DFT results

## Pt₃TeS₄Se, neutral antisite selenium on the sulfur sublattice (SeS) (site 2 of 2) in a sheet, 36-atom supercell, elemental reference states
MACE-MPA-0 (machine-learned potential) results
defect formation energy: 0.00 eV

## Sc2As [P4/nmm], (001) surface, 22.3 Å film
r2SCAN results
surface energy: 1.13 J/m2

## PtTe₅, (100) surface slab, around 10 Å in thickness
HSE06 results
theoretical band gap: 0.00 eV

## Pt₂VS₃Se₃ [No. 8], nanosheet, 1L
rev-vdW-DF2 results
remark: doubtful
ionization energy: 5.03 eV

## SnInAu₄Sb₂ [No. 139], (100) slab, 14.1-Å-thick slab
HSE06 results
work function: 4.46 eV

## SnCoTi [No. 194], neutral cobalt vacancy (VCo), supercell size: 36 atoms
HSE06 results
density of states within about 0.4 eV of the Fermi level: 0.589 states/eV per atom

## Hg₂Cd₃SeTe₄ [No. 160], arsenic substitutional on tellurium (AsTe) (next to 1 Cd and 3 Hg), 1/16 substitution
r²SCAN+D4 results
remark: doubtful: the moment doesn't fit the electron count, so bands are partly filled on this k-mesh
net spin moment of the cell: 0.555 μB
largest spin moment on one atom: 0.056 μB

## Fe6Co5Ni [P-3m1], (10-10) surface, 10.3 Å film
HSE06 results
net moment: 2.47 μB/atom

## NiZr₂Si₂ [No. 12], (010) slab, 7.7-Å-thick slab
PBEsol results
work function: 4.15 eV

## Co3Cu2 [R-3m]
PBEsol results
volume: 10.8 Å³/atom

## Zr2ZnO [Cmcm]
r2SCAN results
lattice constant a: 3.240 Å
lattice constant b: 17.51 Å
lattice constant c: 4.346 Å
density: 7.109 g/cm³
mean distance to the nearest neighbour: 2.322 Å
mean distance from O to its 6 nearest neighbours: 2.293 Å

## CoSr₃C₃P₂N [No. 6]
LDA results
remark: doubtful: it includes the strain energy of another functional's geometry
energy of mixing from Sr3CoC3N3 and Sr3CoC3P3 in the P63/m structure: 12.44 meV/atom

## CuMoTi₂ [No. 123], magnesium substitutional on titanium (MgTi), 1/16 substitution
MACE-MPA-0 (machine-learned potential) results
substitution energy: 0.86 eV

## Hg₂MgTe₃ [No. 36], (100) slab, 6.9-Å-thick slab
HSE06 results
theoretical smallest direct gap: 2.471 eV

## GaIr₂Ta [No. 123]
TM results
density of states within about 0.4 eV of the Fermi level: 0.418 states/eV per atom

## PtLaGe₃ [No. 107]
PBEsol results
remark: without LO-TO splitting
top optical phonon: 241 cm-1

## bismuth oxide (Bi₂O₃) [No. 60], neutral helium at an interstitial site (Heᵢ), supercell size: 40 atoms
HSE06 results
theoretical widest gap near the Fermi level: 3.069 eV
theoretical gap between filled and empty levels: 3.069 eV
experiment: undoped Bi2O3 (cubic): band gap = 2.9 eV (300 K, approximate)

## CdCa₂Sb₂ [No. 36], (100) slab, 9.2-Å-thick slab
LDA results
electron affinity: 3.63 eV

## Pt₅Rh₂Mo₂ [No. 12], (100) slab, 16.5-Å-thick slab
optB88-vdW results
remark: doubtful: it includes the strain energy of another functional's geometry
surface energy: 2.41 J/m2

## Ti5Mn4Cu [P4/mmm], (110) surface, 8.4 Å film
r2SCAN results
remark: doubtful
mean distance to the nearest neighbour: 2.591 Å
distance between the film's outermost nuclei: 6.870 Å
shortest distance between two atoms: 2.558 Å

## WNbO₅ [No. 129]
PBEsol results
theoretical band gap: 0.00 eV

## Heusler Co₂FeGe [No. 225], zirconium substitutional on iron (ZrFe), 1/8 substitution
PBEsol results
density of states within about 0.4 eV of the Fermi level: 1.042 states/eV per atom
spin polarisation near the Fermi level: -59.42 %
net spin moment of the cell: 39.43 μB
largest spin moment on one atom: 2.836 μB

## Y3ScO6 [R-3]
PBEsol results
median energy of the optical transitions: 8.520 eV

## cubic perovskite strontium ferrate(IV) [No. 221], nickel substitutional on iron (NiFe), 1/8 substitution
LDA results
density of states within about 0.4 eV of the Fermi level: 0.289 states/eV per atom
spin polarisation near the Fermi level: -30.13 %
net spin moment of the cell: 25.14 μB
largest spin moment on one atom: 2.708 μB